hexagonal Zn6TaHf2 in P6/mmm, no. 191; r²SCAN; worst-axis ρ0λ: 18.9 ×10⁻¹⁶ Ω m²
LaAg2SnSi in I4mm; r²SCAN; worst-axis ρ0λ: 23.7 ×10⁻¹⁶ Ω m²
tetragonal Pd9MgY2 in P4/mmm, no. 123; r²SCAN; worst-axis ρ0λ: 16.3 ×10⁻¹⁶ Ω m²
monoclinic Al3NiZr in P21/m, no. 11; r²SCAN; worst-axis ρ0λ: 33.2 ×10⁻¹⁶ Ω m²
tetragonal InAu4Pd5 in P4/mmm, no. 123; r²SCAN; worst-axis ρ0λ: 20.1 ×10⁻¹⁶ Ω m²
orthorhombic Mo2WTa in Immm, no. 71; r²SCAN; worst-axis ρ0λ: 10.9 ×10⁻¹⁶ Ω m²
NdCuAl3 in I4mm; r²SCAN; worst-axis ρ0λ: 22.9 ×10⁻¹⁶ Ω m²
tetragonal GaAu3La2Ge4 in P-4m2, no. 115; r²SCAN; worst-axis ρ0λ: 50.2 ×10⁻¹⁶ Ω m²